Task: estimate the r2SCAN ΔSCF on r2SCAN+rVV10 geometries result for an F atom (bonded to C, and to Ta of the surface) of intact adsorbed hexafluorobutadiene on TaN(100) (cubic, clean, distorted) (coverage 0.65 per nm²) (remark: not checked against measurements; the thin slab distorts; the surface is metastable, as it has a lower form; the slab is probably too thin, so it may be 0.4 eV off; at best metastable, as a reacted form is lower).
Answer: F 1s XPS chemical shift from F in the 1.31 Å F–C bond of gas-phase C₄F₆ (work function of the adsorbate-free surface added) -4.93 eV, initial-state part of the F 1s shift (relative to F bonded to C in gaseous C4F6, 1.31 Å from its heavy neighbour, after adding the adsorbate-free surface's work function) -1.76 eV and final-state (screening) part of the F 1s shift (relative to F bonded to C in gaseous C4F6, 1.31 Å from its heavy neighbour, after adding the adsorbate-free surface's work function) -3.17 eV

Q: What does r2SCAN molecular dynamics give for one impact of a neutral 25 eV Ar atom on reconstructed OH-terminated amorphous SiO₂ (incident along the normal, on a line that passes 1.06 Å from O 2.2 Å below the top and 1.50 Å from Si 2.4 Å below the top, slab at 0 K, depths below the host's highest atom, negative above it) (remark: one trajectory, not a mean; a learned potential made the glass)?
A: The nearest-neighbor distance dNN of the projectile at 1.2 fs is 3.35 Å, the nearest-neighbor distance dNN of the projectile at 7.1 fs is 2.91 Å, the nearest-neighbor distance dNN of the projectile at 13 fs is 2.33 Å, the nearest-neighbor distance dNN of the projectile at 19 fs is 1.88 Å, the nearest-neighbor distance dNN of the projectile at 22.9 fs is 1.80 Å and the nearest-neighbor distance dNN of the projectile at 27.1 fs is 1.93 Å.

Task: estimate the r2SCAN result for a Ga atom (bonded to 4 O; 3.23 Å from the defect) at interstitial H (charge -1; as H on metal; nearest metals Ga at 1.6 Å, Ga at 2.5 Å, Zn at 2.6 Å, Ga at 2.9 Å and Ga at 3.1 Å) in gallium zinc oxide (amorphous, 2 Ga per 1 Zn) (remark: such values missed their lab check; a learned potential made the glass; usually not the lowest form at this charge).
Answer: C_Q (e²qQ/h) of ⁷¹Ga 10.7 MHz and electric field gradient asymmetry parameter 0.59

Q: What does r2SCAN+rVV10 give for PbTiO₃ perovskite ((110) film at +2% biaxial strain, space group P1) (remark: not checked against measurements)?
A: The elastic strain energy relative to the stress-free state is 87.7 meV per formula unit and the average in-plane stress (tensile positive) is 5.6 GPa.

Q: What does rev-vdW-DF2 give for a single H adatom on bare WC(0001), ending in W (remark: not checked against measurements)?
A: The adatom binding energy relative to the free atom (negative = bound) is -3.450 eV.

Q: What does HSE06 give for an O vacancy near the nitrided SiO₂/4H-SiC interface (polar faces) (2.1 Å into the amorphous SiO2 from interface 1, the Si face, (0001), of 4H-SiC against nitrided SiO2, total charge 0, reaction: Si-Si + H2O → Si-OH + H-Si) (remark: one path at one site in one model; not checked against measurements)?
A: The initial-state energy relative to the isolated neutral site and gas-phase H₂O is -0.32 eV, the ETS − E(site⁰) − E(H₂O, gas) is 0.44 eV and the final-state energy on the reaction path, measured from the unreacted neutral site and isolated H₂O is -2.16 eV.

Q: What does HSE06+D3(BJ)//r2SCAN+rVV10 give for a 2-atom Re cluster on hydroxylated α-Al2O3(0001), with 15.3 bridging OH per nm² (lowest form found, unreacted with the surface) (remark: the same calculation in r2SCAN+rVV10 missed its lab check)?
A: The island binding energy per atom with respect to well-separated adatoms (> 0 if bound) is 1.26 eV, the energy to remove one atom from the cluster as an isolated adatom is 2.51 eV and the E_bind per atom, free-atom reference (positive = stable) is 2.07 eV.

Task: estimate the LAK on r2SCAN geometries result for a Ga atom (bonded to 4 O; 3.68 Å from the defect) at interstitial H (charge -1; as H on metal; nearest metals Ga at 1.6 Å, Zn at 2.4 Å, Ga at 2.8 Å, Zn at 2.9 Å and Ga at 3.0 Å) in amorphous indium gallium zinc oxide with an atomic ratio of In:Ga:Zn = 1:4:1 (remark: such values missed their lab check; a learned potential made the glass; usually not the lowest form at this charge).
Answer: C_Q (e²qQ/h) of ⁷¹Ga 12.4 MHz

Task: estimate the LAK on r2SCAN geometries result for a Ga atom (bonded to 4 O; 3.22 Å from the defect) at an O vacancy with one H 2.1 Å away (charge -1; as H on metal; the missing O was bonded to 3 Ga; the metals nearest to the vacant site are Ga at 1.5 Å, Ga at 1.6 Å, Ga at 2.1 Å, Ga at 3.2 Å and Zn at 3.3 Å) in gallium zinc oxide (amorphous, 5 Ga per 1 Zn) (remark: such values missed their lab check; a learned potential made the glass; metals trap two of the electrons; the sign means little, as η is near 1).
Answer: C_Q (e²qQ/h) of ⁷¹Ga 15.9 MHz

Q: What does one-shot HSE06 on r2SCAN+rVV10 orbitals and geometries give for a freestanding Hf₀.₅Zr₀.₅O₂ membrane with (101) faces and 6 cation layers, derived from the tetragonal P42/nmc polymorph (indexed on a 3.6 × 3.6 × 5.2 Å cell, Hf and Zr in alternate planes, bare, doped with 1 Y for Hf and 1 interstitial H per 45 Å² cell, dopants in the second cation layer) (remark: not checked against measurements; the doped film is only metastable)?
A: The energy of solution with bixbyite Y₂O₃ and H₂O as reactants and monoclinic HfO₂ as product is -0.217 eV per Y.

Task: estimate the PBEsol on HSE06 geometries result for niobium replacing gallium (Nb_Ga) in GaP (charge +1, spin 1/2, about D2d symmetry, nucleus: P with 4 Ga at 2.35 to 2.36 Å, 5.96 Å from the atom with the most spin, mean of 8 alike) (remark: the isotropic part lacks core polarization; in a test radical the isotropic part was over 25% off the all-electron value).
Answer: A_iso(³¹P) 7.86 MHz and b(³¹P) (A∥ = a + 2b) 1.20 MHz

Q: What does HSE06 give for a silicon–hafnium defect pair (Si_Al–Hf_Al) in AlN (in its lowest form at each charge) (remark: not checked against measurements)?
A: The relaxation volume of the defect with charge -1, electron chemical potential at the VBM is 12.2 Å³, the relaxation volume (charge state -1, electron reservoir at the CBM) is 5.2 Å³, the strain derivative of the defect formation energy, dE_f/dε, for biaxial tension in the (001) plane, q = -1, EF at the VBM is -291 meV/%, the strain sensitivity of the defect formation energy under [100] uniaxial tensile stress, signed minimum over orientations (q = -1, Fermi level at VBM) is -111 meV/% and the maximum strain derivative of the defect formation energy over orientations, uniaxial tension along [100], charge state -1, Fermi level at the VBM is -99 meV/%.

Q: What does PBEsol on HSE06 geometries give for a hydrogen–tantalum defect pair (Hᵢ–Ta_Hf) in ordered Hf₀.₅Zr₀.₅O₂ in Pc (polar orthorhombic phase, Hf and Zr in alternate (001) planes, charge -1, spin 1/2, about C1 symmetry, nucleus: Zr with 7 O at 2.03 to 2.27 Å, 3.42 Å from the atom with the most spin) (remark: hardly checked against measurements for such a metal; the isotropic part lacks core polarization)?
A: The axial hyperfine parameter b of ⁹¹Zr (defined by A∥ = a + 2b) is 0.57 MHz.

Q: What does PBEsol ΔSCF on r2SCAN+rVV10 geometries give for a C atom (in CH4, which has no bond to the surface; bonded to 4 H) of reacted AlHMe2 (split into CH3Al (on F) and CH4 (with no bond to the surface)) on fluorinated m-HfO₂(1̄11) at a coverage of 18.3 F atoms nm⁻² (coverage 0.76 per nm²) (remark: its lab check passed, but had no case like this; the surface is metastable, as it has a lower form; other products may be lower)?
A: The C 1s core-level binding energy (CLBE, from the surface's pre-adsorption vacuum level, aligned to one measured peak) is 290.65 eV.

Q: What does r2SCAN give for an In atom (neighbours O at 2.09, 2.12, 2.14 and 2.22 Å; H at 1.79 Å; nearest metal Zn at 3.03 Å; 1.79 Å from the defect) at an O vacancy with one H 2.5 Å away (charge -1; as H on metal; the missing O was bonded to 2 In, 1 Ga and 1 Zn; the metals nearest to the vacant site are In at 1.8 Å, In at 1.9 Å, Ga at 2.3 Å, Zn at 2.5 Å and Zn at 3.7 Å) in amorphous indium gallium zinc oxide with an atomic ratio of In:Ga:Zn = 1:3:2 (remark: such values missed their lab check, which had only other elements; a learned potential made the glass; metals trap two of the electrons, and in HSE06 such forms are almost never as stable as charge +1)?
A: The C_Q(¹¹⁵In) is -104 MHz and the electric field gradient asymmetry parameter is 0.64.

Q: What does DD-r2SCAN + one-dimensional multiphonon theory with HSE06 coupling give for interstitial N in monoclinic ZrO2 in P21/c (net spin 0 μB at charge -1 and 1 μB at charge -2) (remark: a lower electronic state was found; one charge is never the lowest (negative U); one vibration describes it poorly; the carrier changes its orbital on the way; the host also self-traps holes; other routes probably dominate; such values missed their lab check badly, and real capture can be far faster)?
A: The direct nonradiative multiphonon hole capture cross section at room temperature, initial charge state -2 is 6.7e-23 cm².